1. tetragonal rutile SnO2, substitutional nickel on the tin site, charge 0, atom: Sn with 6 O at 2.05 to 2.07 Å, 4.8 Å from the defect: r2SCAN ΔSCF (remark: such values missed their lab check, which had only other elements) change in tin 3d binding energy from its perfect-crystal value -0.04 eV, Sn 3d initial-state CLS vs. defect-free bulk -0.03 eV, final-state term of the Sn 3d CLS (referenced to the defect-free bulk) -0.01 eV